Calculated properties

Task: estimate the r²SCAN result for the (111) surface of MnFeCo2 (space group Fm-3m).
Answer: E_surf 2.8 J m-2

Task: estimate the r²SCAN result for the RbTiF5(130) surface (space group Imma).
Answer: E_surf 0.2 J m-2

Q: What does r²SCAN give for the TaC(10-10) surface (space group P6_3/mmc)?
A: The E_surf is 2.2 J m-2.
In the lab, TaC (phase not stated) shows a mean surface energy of 1.29 J/m² (1373 K).

Task: estimate the r²SCAN result for the Ca5Ge2N6(11-1) surface (space group C2/m).
Answer: E_surf 0.8 J m-2

Q: What does r²SCAN give for the ZnSc8Ti9N18(13-2) surface (space group C2/m)?
A: The E_surf is 1.4 J m-2.

Q: What does r²SCAN give for the Ta4CN3(100) surface (space group Pm-3m)?
A: The E_surf is 1.2 J m-2.

Task: estimate the r2SCAN+U result for the Mn4B6O13(411) surface (space group I-43m) (remark: may be polar).
Answer: E_surf 1.3 J m-2

Task: estimate the r²SCAN result for the rutile SnO2(100) surface.
Answer: E_surf 1.5 J m-2

Q: What does r2SCAN+rVV10 give for the CsTl3Sn4S6(3-1-21) surface (space group R3)?
A: The E_surf is 0.3 J m-2.

Q: What does r²SCAN give for the Hf2CoRhSb2(101) surface (space group I-42d) (no spin) (remark: may be polar)?
A: The E_surf is 1.9 J m-2.

Task: estimate the r²SCAN result for the (111) surface of LiSrO (space group P4/nmm).
Answer: E_surf 0.6 J m-2

Q: What does r2SCAN+rVV10 give for the (103) surface of AgCuHgSnTe4 (space group I-4)?
A: The E_surf is 0.5 J m-2.

Task: estimate the r²SCAN result for the CoGa4(10-11) surface (space group R-3m) (no spin).
Answer: E_surf 0.6 J m-2

Task: estimate the r²SCAN result for the Pt7Al3O6(0001) surface (space group P-3m1).
Answer: E_surf 1.6 J m-2

Task: estimate the r²SCAN result for the MgZrSb2O8(100) surface (space group Immm).
Answer: E_surf 0.8 J m-2

Task: estimate the r²SCAN result for the Cr2N(012) surface (space group P2_1/c).
Answer: E_surf 2.0 J m-2